Calculated properties

Formula; Case; Functional; Remark; Result
the reaction Al(C2H5)3* → Al(C2H5)2* + C2H5* on Al/Rh-terminated RhAl(110) precovered with 5.9 Cl per nm²; 1.01 nm² cell; rev-vdW-DF2; "this method missed its lab check on clean surfaces' barriers; the layer rearranges into a higher form than its reference, and a lower one may exist; it may split as it lands; the saddle has no imaginary mode on a rigid slab"; forward activation barrier from the adsorbed reactant 0.38 eV
surface reaction CCHCO_ads → CHC_ads + CO_ads over Ir(100); -; RPBE//rev-vdW-DF2; not checked against measurements; energy change of the surface reaction, each species adsorbed on its own -1.32 eV
amorphous Ga-Zn-O with Ga:Zn = 2:1; "Ga atom (neighbours O at 1.84, 1.90 and 1.91 Å; H at 1.62 Å; nearest metal Ga at 2.86 Å; 1.62 Å from the defect) at an O vacancy holding one H (charge 0; as H on metal; the missing O was bonded to 2 Ga and 1 Zn; nearest metals Ga at 1.7 Å, Ga at 1.9 Å, Zn at 2.0 Å, Zn at 3.1 Å and Ga at 3.3 Å)"; r²SCAN; "not checked against measurements; a learned potential made the glass; it may ionize in a larger cell; this method's Ga and In couplings were 30 to 70% too small in two measured radicals; the isotropic part lacks core polarization; this form is never the stable one in HSE06"; "a_iso for ⁶⁹Ga -98.0 MHz; smallest-magnitude principal component of the ⁶⁹Ga HFC tensor -80.0 MHz; gallium-69 principal hyperfine parameter A of intermediate magnitude -106 MHz; largest-magnitude ⁶⁹Ga A-tensor principal component -108 MHz"
amorphous Ga-Zn-O with Ga:Zn = 1:5; "Zn atom (bonded to 4 O; 3.53 Å from the defect) at an O vacancy holding one H (charge -1; as H on metal; the missing O was bonded to 4 Zn; nearest metals Zn at 1.9 Å, Zn at 2.0 Å, Zn at 2.1 Å, Zn at 2.2 Å and Zn at 3.4 Å)"; HSE06 on r²SCAN geometries; "such values missed their lab check; a learned potential made the glass; it may ionize in a larger cell; metals trap two of the electrons, and in HSE06 such forms are almost never as stable as charge +1"; ⁶⁷Zn NQCC (C_Q) 10.2 MHz